First-principles data

[r2SCAN] PdGe2 (palladium germanide) (space group Fm-3m): elastic shear modulus = 9 GPa, Young's modulus of elasticity = 26 GPa
[r2SCAN] NiCrTiS4 (space group Imma): elastic shear modulus = 44 GPa, Young's modulus of elasticity = 114 GPa